Simulation summary

Ti3VC2As2 (No. 156) | r2SCAN | interband contribution to ε2 at 0.5 eV: 62 | interband contribution to ε2 at 0.75 eV: 44 | interband contribution to ε2 at 1 eV: 36 | interband contribution to ε2 at 1.25 eV: 31 | interband contribution to ε2 at 1.5 eV: 25 | interband contribution to ε2 at 2 eV: 18
CaCo2SiP (No. 107) | r2SCAN | interband contribution to ε2 at 3 eV: 12 | interband contribution to ε2 at 5 eV: 7.1
SrMg11Cu (C2/m) | r2SCAN | interband contribution to ε2 at 0.5 eV: 151 | interband contribution to ε2 at 0.75 eV: 69 | interband contribution to ε2 at 1 eV: 44 | interband contribution to ε2 at 1.25 eV: 38 | interband contribution to ε2 at 1.5 eV: 28 | interband contribution to ε2 at 2 eV: 14
Ti2Ta6W (P-3m1) | r2SCAN | interband contribution to ε2 at 3 eV: 17 | interband contribution to ε2 at 5 eV: 18
RhCuSi (No. 129) | r2SCAN | interband contribution to ε2 at 0.5 eV: 11 | interband contribution to ε2 at 0.75 eV: 13 | interband contribution to ε2 at 1 eV: 15 | interband contribution to ε2 at 1.25 eV: 19 | interband contribution to ε2 at 1.5 eV: 21 | interband contribution to ε2 at 2 eV: 24
Pd5Cu2Au4 (No. 12) | r2SCAN | interband contribution to ε2 at 0.5 eV: 90 | interband contribution to ε2 at 0.75 eV: 54 | interband contribution to ε2 at 1 eV: 40 | interband contribution to ε2 at 1.25 eV: 29 | interband contribution to ε2 at 1.5 eV: 23 | interband contribution to ε2 at 2 eV: 16
Ti5MoFe4 (No. 123) | r2SCAN | interband contribution to ε2 at 0.5 eV: 30 | interband contribution to ε2 at 0.75 eV: 29 | interband contribution to ε2 at 1 eV: 33 | interband contribution to ε2 at 1.25 eV: 29 | interband contribution to ε2 at 1.5 eV: 29 | interband contribution to ε2 at 2 eV: 36
Sr3Ga2Al4 (No. 12) | r2SCAN | interband contribution to ε2 at 3 eV: 14 | interband contribution to ε2 at 5 eV: 4.1
TbNiB4 (No. 139) | r2SCAN | interband contribution to ε2 at 3 eV: 9.5 | interband contribution to ε2 at 5 eV: 7.5
Ta3Nb3B4 (No. 38) | r2SCAN | interband contribution to ε2 at 0.5 eV: 37 | interband contribution to ε2 at 0.75 eV: 34 | interband contribution to ε2 at 1 eV: 35 | interband contribution to ε2 at 1.25 eV: 35 | interband contribution to ε2 at 1.5 eV: 29 | interband contribution to ε2 at 2 eV: 23
ScPt6Sn (P4/mmm) | r2SCAN | interband contribution to ε2 at 0.5 eV: 21 | interband contribution to ε2 at 0.75 eV: 22 | interband contribution to ε2 at 1 eV: 21 | interband contribution to ε2 at 1.25 eV: 30 | interband contribution to ε2 at 1.5 eV: 40 | interband contribution to ε2 at 2 eV: 27
Sr3Pd7Cu2 (No. 166) | r2SCAN | interband contribution to ε2 at 3 eV: 10 | interband contribution to ε2 at 5 eV: 5.6